First-principles data

With BLYP, we obtain for the (100) surface of LaFeCN (P4/nmm) (5.4 Å film) a net spin moment of 0.4 μB/atom.
Calculations on Al substituting for Zn in MgZnSe2 (Pmn21) (25% Al) with PBEsol+D3 yield a calculated max. energy gap near E_F of 1.758 eV and a calculated HOMO-LUMO gap of 0.000 eV.
With LDA, we obtain for Ti2Ta2Zn (Fmmm) a near-Fermi-level density of states (DOS, window half-width ≈ 0.2 eV) of 1.255 states/eV per atom.
With r2SCAN, we obtain for Sn3Ge8Si3 (Cm) a near-Fermi-level density of states (DOS, window half-width ≈ 0.4 eV) of 0.055 states/eV per atom.
Calculations on ilmenite-type nickel titanium trioxide with r2SCAN yield a largest local magnetic moment (spin contribution) of 1.643 Bohr magnetons. In experiments on NiTiO3 (R-3), the ordered moment is 2.25 μB (ilmenite, for Ni).
Calculations on iridium(IV) fluoride (Fdd2, #43) with OFR2 yield a net spin moment of 0.2 μB/atom.
With r2SCAN, we obtain for the K2OsO2Cl4 (101) surface (I4/mmm, #139) (10.8 Å film) an EA of 4.4 eV.
With LDA, we obtain for a free-standing 2D crystal of ZrSn2S6 (P-31m, #162) (3 layers) a VBM depth below vacuum of 6.9 eV.
With HSE06+D3(BJ), we obtain for NbO2I (Pnma) an optical reflectance for 589 nm light of 25.36 %, an index of refraction at 589 nm of 2.994, a k (589 nm) of 0.305, an index of refraction at 193 nm of 2.135 and a k (193 nm) of 1.377.
Calculations on Fe substituting for Pt in K3PtH5 (P4/mbm) (1 in 4) with PBEsol+SOC yield a cell spin magnetic moment of 1.999 Bohr magnetons, a largest local magnetic moment (spin contribution) of 1.971 Bohr magnetons and a maximum absolute m_orb over all atomic sites of 0.156 Bohr magnetons.
With RS-DDH, we obtain for Cd5STe4 (Cm, #8) a calculated max. energy gap near E_F of 1.284 eV and a calculated HOMO-LUMO gap of 1.284 eV.
Calculations on a neutral Zr vacancy in ScZr2ZnN (P4/mmm, #123) (30-atom cell, from the pure elements) with PBEsol yield an E_f of 2.5 eV.